DFT results

compound & theory & Ta-N internuclear distance to the outgoing ligand in the undissociated reactant [Å] & total Wiberg-Mayer bond index to the leaving ligand & relaxed force constant of the dissociating bond [N/m] & Bader charge of the leaving ligand in the reactant [e] & D$_e$ (frozen fragment geometries) [kJ mol⁻¹] \\
\hline
gas-phase reaction TaO(NEt2)3 → TaO(NEt2)2 + NEt2 & PBE0-D3(BJ) & 1.994 & 0.95 & 332 & -0.53 & 416 \\